Computed values

Q: What does r2SCAN+rVV10 give for a two-dimensional crystal of PbSiCTe (No. 160) (1-layer-thick film) (remark: doubtful)?
A: The conduction band minimum below the vacuum level is 3.69 eV.

Q: What does DFT (PBEsol) give for a (010) slab of Ta2AsP (No. 44) (t_film = 3.4 Å)?
A: The IP is 4.88 eV.